Computed values

amorphous In-Ga-Zn oxide (In:Ga:Zn = 1:1:2), O atom (neighbours Ga at 1.84 Å (which has 3 O), In at 2.09 Å (5 O), Zn at 2.16 Å (4 O), In at 2.39 Å (7 O); 2.54 Å from the defect) at an O vacancy holding one H (charge -1; as H on metal; the missing O was bonded to 1 In, 1 Ga and 1 Zn; nearest metals Ga at 1.7 Å, In at 2.2 Å, Zn at 2.4 Å, Zn at 3.1 Å and Zn at 3.2 Å) by HSE06 on r2SCAN geometries (remark: such values missed their lab check; a learned potential made the glass; it may ionize in a larger cell; metals trap two of the electrons, and in HSE06 such forms are almost never as stable as charge +1; the sign means little, as η is near 1) => quadrupole coupling C_Q of ¹⁷O -3.56 MHz, field-gradient asymmetry η 0.82
gas-phase ligand metathesis Ti(N(CH$_{3}$)$_{2}$)4 + SiH$_{2}$Cl$_{2}$ → TiH(N(CH$_{3}$)$_{2}$)3 + SiHCl$_{2}$N(CH$_{3}$)$_{2}$ by transition-state theory with Eckart tunneling on ωB97M-V//ωB97X-D3(BJ) (remark: not checked against measurements) => log10 of the reaction probability per collision (100 °C, high-pressure limit) -10.2, log10 of the reaction probability per collision (200 °C, high-pressure limit) -9.6, log10 of the reaction probability per collision (300 °C, high-pressure limit) -9.2, log10 of the reaction probability per collision (400 °C, high-pressure limit) -8.8
Co interstitial in a-Ge$_{2}$As$_{3}$Se$_{5}$, q = 0, average of the lowest-energy sites of the cells by DFT (r2SCAN) (remark: this method missed its lab check; a learned potential made the glass; the guest binds to a flaw of the glass in some cells) => distance from Co to its nearest atom 2.30 Å
quartz (SiO$_{2}$) [P3$_{2}$21, #154], Ir-for-Si substitution, charge -2, spin 1/2, about C1 symmetry, nucleus: Ir with 4 O at 1.98 to 2.05 Å, part of the defect and with the most spin by hybrid DFT (HSE06) (remark: transition-metal guests' couplings missed their lab check; much of the isotropic part may be the PAW potential's error; the PAW potential made test molecules' isotropic parts too large; the orbital term is left out, and may be large; the isotropic part lacks core polarization; in a test radical the isotropic part was over 25% off the all-electron value) => principal ¹⁹³Ir hyperfine value (smallest in size) -25.7 MHz, principal ¹⁹³Ir hyperfine value (middle in size) -45.4 MHz, principal ¹⁹³Ir hyperfine value (largest in size) -106 MHz
gas-phase dissociation Cr(CO)4(NCMe) → Cr(CO)3(NCMe) + CO, NCMe: acetonitrile by ωB97M-V//ωB97X-D3(BJ) (remark: not checked against measurements) => bond dissociation energy at 0 K 1.17 eV
reaction SiH3N(CH3)2* → SiH2N(CH3)2* + H* on Si-terminated C54-TiSi2(111) precovered with 3.9 (Cp) per nm², slab cell with a surface area of 1.82 nm² by optB88-vdW//rev-vdW-DF2 (remark: the same calculation in rev-vdW-DF2 missed its lab check on clean surfaces' barriers; the layer has a lower arrangement that the search missed; getting through the layer probably has a higher barrier) => energy of the transition state relative to the gas-phase reactant 0.21 eV
hydrogen interstitial defect in amorphous In-Ga-Zn oxide of metal composition In:Ga:Zn = 5:1:3, structure 4, 168 atoms per cell by hybrid DFT (HSE06) (remark: a learned potential made the glass; the activation energy is too high, to judge by measurements) => long-range migration barrier from the deepest site (charge +1) 1.19 eV
amorphous In-Ga-Zn oxide (In:Ga:Zn = 3:2:1), Ga atom (bonded to 5 O; 2.57 Å from the defect) at an O vacancy (charge 0; the missing O was bonded to 1 In, 1 Ga and 2 Zn; nearest metals In at 1.7 Å, Zn at 1.9 Å, Zn at 2.2 Å, Ga at 2.6 Å and In at 3.6 Å) by LAK on r2SCAN geometries (remark: such values missed their lab check; a learned potential made the glass; includes a lasting rearrangement of the glass) => quadrupole coupling C_Q of ⁷¹Ga -16.1 MHz